DFT results

Within r2SCAN, Ti₃B₁₆O₆N₁₆ in P3̄, trigonal is found to have an enthalpy of formation of -1.77 eV atom⁻¹. the sodium niobium oxide NaNb₂O₅ in Cmcm, orthorhombic was studied in r2SCAN, where its enthalpy of formation equals -2.69 eV atom⁻¹. Hg₅Ga₁₆Ge₃As₂₄ in Pmm2, orthorhombic was studied in r2SCAN, where its enthalpy of formation equals -0.26 eV atom⁻¹. Within r2SCAN, wurtzite magnesium telluride is found to have an enthalpy of formation of -1.06 eV atom⁻¹. As measured, it has a formation enthalpy of -209.3 kJ/mol (wurtzite, 298 K). the titanium nitride Ti₂₈N₃₃ in Fmmm, orthorhombic was studied in r2SCAN, where its enthalpy of formation equals -1.79 eV atom⁻¹. BeZnGa2As2Te2 in P2221 was studied in r2SCAN, where its enthalpy of formation equals -0.44 eV atom⁻¹. Within r2SCAN+rVV10, ordered Cs₀.₅Na₀.₅Se in P6₃/mmc, hexagonal is found to have an enthalpy of formation of -1.03 eV atom⁻¹. BS in P-62c was studied in r2SCAN+D4, where its enthalpy of formation equals -0.47 eV atom⁻¹.